Computed values

formula	symmetry	case	method	remark	result
hydroxylated monoclinic HfO2 (-111) facet with 2.3 terminal OH and 2.3 μ-OH groups per nm²	-	Cl atom (in ClOS; bonded to S, and to Hf of the surface) of reacted SOCl2 (split into ClOS (on Hf and O) and Cl (on Hf)), coverage 0.76 per nm²	r²SCAN on r²SCAN+rVV10 geometries	other products may be lower	atoms-in-molecules (AIM) charge on Cl in the ground state -0.44 e; Bader charge on Cl in the core-hole state, including the charge of the hole 0.10 e; extra electrons in the adsorbate's Bader volumes with the core hole relative to the ground state (overestimate of charge transfer) 0.27
HfSiTe	P4/nmm, tetragonal	r2SCAN structure	LAK + Boltzmann transport with a constant mean free path	the same calculation in r2SCAN missed its lab check; without dispersion, so weakly bound layers or chains may lie too far apart; so anisotropic that a polycrystal's value can lie far from the mean	ordinary low-field Hall coefficient RH for B ∥ a at 295 K (negative for electrons) -9.10 ×10⁻¹⁰ m³/C; ordinary Hall resistivity per unit field ρH/B at 295 K for weak B along c (negative for electron-like conduction) 0.512 ×10⁻¹⁰ m³/C; direction-averaged ordinary low-field Hall coefficient RH at 295 K (negative for electrons) -5.90 ×10⁻¹⁰ m³/C
dissociation of adsorbed CH3 into adsorbed CH2 and H on Ru(10-11)	-	-	r²SCAN+rVV10//rev-vdW-DF2	the same calculation in rev-vdW-DF2 missed its lab check	activation barrier relative to the adsorbed reactant 0.43 eV
aqueous cleavage of the Ge-Si bond of GeH-Si at a corner of a ten-atom cage cut from silicon and capped with H, as on a (111) face, with Si elsewhere (a cluster model of SiGe) by HF2⁻	-	3 further explicit waters, etchant at 1 mol/L, direct path with no adduct	ωB97M-V/C-PCM//B3LYP-D4	this method missed its lab check; ωB97M-V's barriers for Ge and SiGe are far above those from measured etch rates	largest free energy barrier at 25 °C measured from the reactants or any preceding minimum 177.0 kJ mol⁻¹; log10 of the reaction rate per bond in 1/s from the Eyring equation at 25 °C with 1 M etchant -18.2
TiCl4 adsorbed on the Cl-precovered Si-terminated C54-TiSi2(111) surface (5.9 Cl/nm²)	-	1.36 nm² cell	rev-vdW-DF2	this method missed its lab check on clean surfaces; the surface itself rearranges; the layer rearranges into a higher form than its reference, and a lower one may exist	adsorption energy (negative values indicate binding) -0.69 eV; adsorption energy penalty vs. the clean surface (positive = weaker binding) 0.09 eV
gaseous Zn(O2CH)2	-	name: bis(formato)zinc	binary-encounter-Bethe (BEB) theory on Hartree-Fock orbitals with an ωB97M-V threshold	not checked against measurements	electron-impact total ionization cross section (TICS) at 100 eV 10.9 Å²; electron-impact total ionization cross section (TICS) at 200 eV 9.83 Å²; electron-impact total ionization cross section (TICS) at 500 eV 6.51 Å²; electron-impact total ionization cross section (TICS) at 1000 eV 4.18 Å²
amorphous In-Ga-O with In:Ga = 1:1	-	O atom (neighbours Ga at 1.84 Å (which has 4 O), In at 2.06 Å (4 O), In at 2.27 Å (6 O); H at 2.05 Å; 2.05 Å from the defect) at interstitial H (charge 0; as H on metal; nearest metals In at 1.9 Å, Ga at 2.3 Å, In at 2.5 Å, Ga at 2.9 Å and In at 3.1 Å)	r2SCAN	a learned potential made the glass; the structure isn't a minimum in HSE06; this form is never the stable one in HSE06	A_iso(¹⁷O) -33.9 MHz; oxygen-17 principal hyperfine parameter A of smallest magnitude -8.0 MHz; ¹⁷O hyperfine tensor eigenvalue of second-largest magnitude -9.0 MHz; principal ¹⁷O HFCC (largest in magnitude) -84.7 MHz
Ta	Im-3m	dissolved Ni	PBEsol on r²SCAN geometries	the same calculation in r2SCAN missed its lab check on differences between solutes	activation energy for vacancy-mediated diffusion at equilibrium, referenced to the most stable site 4.26 eV
centrosymmetric orthorhombic (Pbcn) HfO2 with Ca dopants on 6.25% and Mo dopants on 6.25% of the metal sites	-	stress-free, one quasi-random Hf28Ca2Mo2O64 cell	r²SCAN+rVV10	not checked against measurements	pseudocubic short-axis length 4.919 Å; intermediate-length cell edge in the pseudocubic setting 5.199 Å; longest edge of the pseudocubic cell 5.705 Å
gas-phase reaction HfCp(NEt2)3 → HfCp(NEt2)2 + NEt2	-	-	a collision-limit estimate on r²SCAN-D4//PBE0-D3(BJ)	not checked against measurements	upper limit of log10 k∞ (k∞ in s⁻¹) at 200 °C -16.3; upper limit of log10 k∞ (k∞ in s⁻¹) at 300 °C -9.8; upper limit of log10 k∞ (k∞ in s⁻¹) at 400 °C -5.3
the gas-phase ion-pair formation e⁻ + HfOF → HfO⁺ + F⁻ + e⁻	-	-	r²SCAN-D4//ωB97X-D3(BJ)	not checked against measurements	minimum energy thermochemically required for the reaction at 0 K 10.63 eV
C2H2 adsorbed on Al/Sc-terminated Al3Sc(111)	-	-	rev-vdW-DF2	-	minimum bond length from adsorbed-species carbon to surface aluminum 2.02 Å; minimum bond length from adsorbed-species carbon to surface scandium 2.42 Å; r(C–H) within the adsorbate 1.10 Å; C–C bond length in the adsorbate 1.37 Å
single magnesium adatom on suspended monolayer InSe without defects	-	-	RPBE on r²SCAN+rVV10 geometries	not checked against measurements; may not be converged; a trap on the path costs more to leave	penetration barrier through the sheet from the landing site 1.10 eV
the gas-phase ion-pair formation e⁻ + Ti(NMe2)(OH) → Ti(OH)⁺ + NMe2⁻ + e⁻	-	-	PBE0-D3(BJ)//ωB97X-D3(BJ)	not checked against measurements; an electronic state is unsure	minimum energy thermochemically required for the reaction at 0 K 9.53 eV
monoclinic ZrO2	-	chlorine–yttrium complex (Cl_O–Y_Zr), charge +4, at a 3-fold site of O, C1 symmetry, atom: the defect's Cl, with 4 O, 3 Zr and 1 Y as neighbours	RPBE at r²SCAN's lattice	the structure may be metastable in r2SCAN; may depend on the cell's size and k-points	highest single-atom vibrational wavenumber with all other atoms frozen 447 cm⁻¹
antiferrodistortive SrTiO3	-	fluorine replacing oxygen (F_O), charge +1, on the O site with 2 Ti at 1.96 Å and 4 Sr at 2.67 to 2.85 Å, atom: Ti with 5 O at 1.81 to 1.98 Å and 1 F at 2.11 Å, 2.1 Å from the defect	PBEsol ΔSCF on r²SCAN geometries	such values missed their lab check, which had only other elements	binding-energy shift of the Ti 2p photoemission peak from its position in the defect-free material -0.03 eV